Simulation summary

| Compound | System | Functional | Remark | Result |
|---|---|---|---|---|
| Ir(OH)<sub>2</sub>⁻ + O dissociation channel of electron attachment to an isolated IrO(OH)<sub>2</sub> molecule | - | CCSD(T)//ωB97X-D3(BJ) | not checked against measurements | reaction threshold energy from thermochemistry at 0 K 2.80 eV |
| Ge-substituted Pca2₁ Hf<sub>0.5</sub>Zr<sub>0.5</sub>O<sub>2</sub>, 6.25% of cation sites | fully relaxed, one Hf<sub>15</sub>Zr<sub>15</sub>Ge<sub>2</sub>O<sub>64</sub> SQS, uniform shift-across (SA) switching path through Pbcm, O passing through the cation planes | LDA | the same calculation in r2SCAN+rVV10 missed its lab check; real films switch at far lower fields | forward intrinsic coercive field (maximum-slope estimate from the switching path) 17.5 MV/cm; backward intrinsic coercive field (maximum-slope estimate from the switching path) 17.7 MV/cm |
| amorphous Y2Si2O7 | reaction Y-O + H2O → Y-OH + H-O of one molecule with one Y-O bond, mean over 3 typical bonds | r2SCAN on r2SCAN+rVV10 geometries | the same calculation in r2SCAN+rVV10 missed its lab check on reaction energies; a learned potential made the glass; the search is unsure in glasses with a metal; many such bonds gave no path; at some sites the attacked bond doesn't fully break | energy of reaction from the separated gas molecule and glass, negative when energetically favored 0.30 eV |
| methylated a-SiO<sub>2</sub> slab modeling SiOCH, bearing 2.8 Si-CH<sub>3</sub> groups and 1.4 OH groups per nm² | reaction [C4H10O3P]* + Ru(chd)(CO)3 → [C4H10O3P]Ru(chd)(CO)2* + CO (Ru(chd)(CO)3 = tricarbonyl(1,3-cyclohexadiene)ruthenium) at a full inhibitor layer of butylphosphonic acid (bound by BuPO3H2 + OH* → PC4H10O3* + H2O; 0.7 per nm²), 1.45 nm² periodic slab model | r2SCAN+rVV10 | not checked against measurements; one patch of a glass that a learned potential made; the slab may have a lower form | E(adsorbed products) − E(separated reactants) 0.84 eV; overall energy change of reaction from isolated reactants to isolated products 1.02 eV |
| slab model of the tetragonal HfO<sub>2</sub> (100) surface (P42/nmc, free-standing, 6 cation layers) | clean slab, indexed to a 3.6 × 3.6 × 5.2 Å bulk cell | one-shot HSE06 on r2SCAN+rVV10 orbitals and geometries | not checked against measurements; the film left that phase as it relaxed, and what it became depends on the search; the k-mesh can miss a band edge | mean ionization potential (IP) of the top and bottom surfaces 6.74 eV; EA (average of both surfaces) 1.30 eV; computed VBM–CBM gap (counting any surface states) 5.44 eV |
| (111) surface of silicon with one H atop every top-layer Si atom | etch step (*Si)3SiH + H2O(g) + NH3(g) → (*Si)3Si(OH) + H2(g) + NH3(g) (H2O replacing H, with NH3 as the proton's relay), in-plane supercell area: 1.15 nm2 | ωB97M-V//r2SCAN+rVV10 with a CCSD(T) cluster correction | r2SCAN+rVV10 missed its lab check on barriers; a higher saddle may lie on the way; the saddle covers only part of the step | E(TS) − E(adsorbed state) 1.11 eV; transition-state energy vs. reactants at infinite separation 0.60 eV; reverse barrier from the adsorbed products 1.36 eV |
| B4 ZnO | V<sub>O</sub>, charge +2, atom: O with 4 Zn at 1.90 to 2.01 Å, 3.2 Å from the defect | PBEsol ΔSCF on r2SCAN geometries | such values missed their lab check | O 1s core-level shift relative to the perfect crystal 0.95 eV |
| amorphous gallium-zinc oxide (1:5 Ga:Zn) | O atom (neighbours Ga at 1.84 Å (which has 3 O), Zn at 1.92 Å (3 O), Zn at 1.94 Å (4 O); 2.8 Å from the defect) at an O vacancy (charge +1; the missing O was bonded to 1 Ga and 3 Zn; nearest metals Ga at 1.8 Å, Zn at 2.3 Å, Zn at 2.3 Å, Zn at 2.4 Å and Zn at 3.5 Å) | HSE06 on r2SCAN geometries | a learned potential made the glass; this form is never the stable one in HSE06 | N<sub>s</sub>↑ − N<sub>s</sub>↓ in the atom's PAW sphere 0.006 electrons; spin-up minus spin-down p occupancy of the atom's PAW sphere 0.099 electrons |
| surface reaction MoO<sub>2</sub>Br<sub>2</sub>(ads) + Si(ads) → MoO<sub>2</sub>Br(ads) + SiBr(ads) on Mo(110) bearing 10.7 preadsorbed Si per nm² | periodic surface cell of 1.12 square nanometres | RPBE//rev-vdW-DF2 | an adsorbed state may be short-lived; the surface itself rearranges; only an estimate, as no saddle converged | transition-state energy relative to the separately adsorbed reactants 0.73 eV |
| t-phase Hf<sub>0.5</sub>Zr<sub>0.5</sub>O<sub>2</sub> (P42/nmc) with 6.25% Gd (cation-site basis) and 1.56% compensating O vacancies (O-site basis) | epitaxial constraint: polar phase (001), biaxial strain +1%, orientation of lowest energy for this phase, 1 SQS, Hf<sub>15</sub>Zr<sub>15</sub>Gd<sub>2</sub>O<sub>63</sub> | PBEsol | the same calculation in r2SCAN+rVV10 missed its lab check; the tetragonal cell is distorted, and is tetragonal only on average | total energy relative to the ferroelectric orthorhombic (Pca2_1) film 25.4 meV per formula unit |
| gas-phase ligand-exchange reaction TaBr<sub>5</sub> + AlH<sub>3</sub> → TaHBr<sub>4</sub> + AlH<sub>2</sub>Br | - | transition-state theory with Eckart tunneling on r2SCAN-D4//ωB97X-D3(BJ) | not checked against measurements; in ωB97M-V at 300 °C it's limited by collisions, so only an upper bound; overstated, as the saddle lies below the reactants | log₁₀ of the rate coefficient in cm³ molecule⁻¹ s⁻¹ at 100 °C in the high-pressure limit -9.4; log₁₀ of the rate coefficient in cm³ molecule⁻¹ s⁻¹ at 200 °C in the high-pressure limit -9.3; log₁₀ of the rate coefficient in cm³ molecule⁻¹ s⁻¹ at 300 °C in the high-pressure limit -9.3; log₁₀ of the rate coefficient in cm³ molecule⁻¹ s⁻¹ at 400 °C in the high-pressure limit -9.3 |
| gas-phase reaction CH2CHCHCH2 → CH2CHCHCH + H | - | a collision-limit estimate on PBE0-D3(BJ) with Lindemann falloff | not checked against measurements | log10 of the upper-bound rate coefficient in s⁻¹ (300 °C, 100 Pa N<sub>2</sub> buffer gas) -24.1 |